Simulation summary

When the reaction RuCp2(g) + 10 NH3(g) → Ru(s) + 10 HCN(g) + 15 H2(g) is calculated with r²SCAN+rVV10//rev-vdW-DF2 (remark: this method missed its lab check, putting depositions too far uphill), the ZPE-uncorrected reaction energy (electronic energies only) is 22.49 eV, the reaction Gibbs energy at 200 °C with all gaseous species at partial pressures of 1 bar is 9.89 eV, the reaction Gibbs energy at 300 °C with all gaseous species at partial pressures of 1 bar is 7.99 eV and the reaction Gibbs energy at 400 °C with all gaseous species at partial pressures of 1 bar is 6.05 eV.
We ran rev-vdW-DF2 on the reaction MoOCl4(g) + 4/3 Al(CH3)3(g) → Mo(s) + 4/3 AlCl3(g) + CO(g) + 3/2 H2(g) + 3 CH3(g) (remark: this method missed its lab check, putting depositions too far uphill) and found that its ZPE-uncorrected reaction energy (electronic energies only) is 4.24 eV, its reaction Gibbs energy at 200 °C with all gaseous species at partial pressures of 1 bar is 0.90 eV, its reaction Gibbs energy at 300 °C with all gaseous species at partial pressures of 1 bar is 0.32 eV and its reaction Gibbs energy at 400 °C with all gaseous species at partial pressures of 1 bar is -0.26 eV.